DFT results

[PBEsol ΔSCF on r²SCAN+rVV10 geometries] bare, unpassivated (100) TiN, surface Ti atom (bonded to H and 5 N; 0.1 Å above the adsorbate-free surface's top heavy atom) beside the adsorbed product of the step BH3 → BH2* + H*, coverage 0.86 per nm² (remark: its lab check passed, but had no case like this; its calibration, in a metal, may not carry over; the product may have lower forms): core-level Ti 2p3/2 binding energy (from the Fermi level, calibrated to one measured line) = 454.84 eV
[r²SCAN ΔSCF on r²SCAN+rVV10 geometries] hydroxylated anatase TiO2 (001) facet with 4.7 singly coordinated OH groups per nm², Ti atom (in C12H30N3Ti; bonded to 3 N, and to O of the surface) of the adsorbed product of the step O-H* + Ti(NEt2)4 → O-Ti(NEt2)3* + HNEt2, coverage 0.78 per nm² (remark: its lab check passed, but had no case like this; the real surface's full reconstruction is left out; its calibration, in a metal, may not carry over; the product may have lower forms; less sure for a transition metal in a compound): core-level Ti 2p3/2 binding energy (from the vacuum level of the adsorbate-free surface, calibrated to one measured line) = 460.78 eV
[RPBE ΔSCF on r²SCAN+rVV10 geometries] bare C54-TiSi2(001), surface Ti atom (bonded to 8 Si, and to N of the adsorbate; 0.1 Å above the adsorbate-free surface's top heavy atom) beside intact adsorbed MeNH2, coverage 0.64 per nm² (remark: its lab check passed, but had no case like this; the thin slab distorts; the surface is metastable, as it has a lower form; its calibration, in a metal, may not carry over): core-level Ti 2p3/2 binding energy (from the Fermi level, calibrated to one measured line) = 454.00 eV